Calculated properties

According to r2SCAN+rVV10, a rutile TiO<sub>2</sub> supercell (16 formula units) with 2 Y and 1 W substituting for Ti atoms (space group P1, fully optimized lattice, most stable atomic arrangement found) (remark: not checked against measurements; the rutile cell can't hold a distortion that may lower it) has a maximum displacement of oxygen atoms from their ideal sites of 0.39 Å.